First-principles data

## PtSnZr (space group F$\bar{4}$3m, No. 216)
r²SCAN results
formation energy: -1.15 eV per atom

## Cs2RbAg2GaS4 (space group P21/c)
r²SCAN+rVV10 results
formation energy: -0.97 eV per atom

## Zr4C3O (space group Pm-3m)
r²SCAN results
formation energy: -1.49 eV per atom

## H$_4$PtSr (space group I4/mcm, No. 140)
r²SCAN+rVV10 results
formation energy: -0.51 eV per atom